Calculated properties

We ran DFT-PBEsol on InAl2PAs2 (I-4m2) (+0.75% equibiaxial strain in (001)) and found that its theoretical band gap is 1.15 eV. In experiments on AlN (P63mc) at ambient pressure, the band gap is 6.02 eV (298 K, direct). When w-aluminum nitride (P = 6 GPa) is calculated with DFT-r2SCAN, the theoretical band gap is 5.18 eV.